Computed values

| crystal | symmetry | system | method | remark | calculated VBM–CBM gap [eV] | experimental value |
|---|---|---|---|---|---|---|
| rock-salt ZnO | Fm-3m | - | r2SCANh | - | 2.44 | ZnO (wurtzite, P63mc): band gap 3.2 eV |
| layered rock-salt NaInO₂ | - | on the lattice of CuInO2 | r²SCAN | - | 1.47 | unstrained NaInO2 (R-3m): band gap 3.9 eV (powder) |
| tetragonal neodymium gadolinium vanadium oxide NdGdV₂O₆ | P4/mmm, #123 | - | HSE06 | - | 0.00 | - |
| monoclinic Si₂CO₆ | C2, #5 | - | HSE06@PBE | - | 8.45 | - |
| orthorhombic MgCd₃S₂Se₂ | Amm2, #38 | +1.2% biaxial strain in the (010) plane | PBEsol | - | 1.00 | - |
| MoSTe | P-3m1 | -0.8% biaxial strain in the (0001) plane | GW (G₀W₀@LDA) | - | 0.60 | - |
| SnTe | - | sheet, +1.5% uniaxial strain in its plane, at right angles to a shortest lattice vector | HSE06@PBE | doubtful: the k-points may have missed a band edge, or a crossing of bands | 0.73 | - |
| rhombohedral iron gallium oxide FeGaO₃ | R32, #155 | - | PBEsol0 | - | 4.49 | FeGaO3 (Pna21): band gap 2.3 eV (approximate value) |
| CaTiO3 | Pm-3m | - | HSEsol | - | 3.25 | CaTiO3 (Pnma): band gap 3.4 eV |
| monoclinic hafnium zirconium oxide HfZrO₄ | Pc, #7 | -1.5% biaxial strain in the (001) plane | HSE06@PBE | - | 5.81 | - |
| monoclinic hafnium titanium oxide HfTiO₄ | Pc, #7 | +1% uniaxial strain along [100] | PBEsol0 | - | 5.12 | HfTiO4 (orthorhombic, Pbcn): optical gap 3.42 eV (nanostructure, nanocrystalline sputtered film, allowed indirect transition, optical transmission) |
| monoclinic Sc₂Al₃B₃N₈ | Pm, #6 | - | r2SCANh | - | 3.33 | - |
| trigonal gallium aluminum nitride GaAlN₂ | P3m1, #156 | +1.5% biaxial strain in the (0001) plane | HSE06@PBE | - | 3.80 | - |
| monoclinic Cu₂Al₂SSe₃ | C2, #5 | on the lattice of Cu2Ga2SSe3 | HSE06 | - | 2.19 | - |
| tetragonal molybdenum iron boride MoFeB₂ | I4₁md, #109 | - | PBEsol | - | 0.00 | - |
| CuGeO2 | - | sheet, on the lattice of CuSnO2 | PBE | - | 0.00 | - |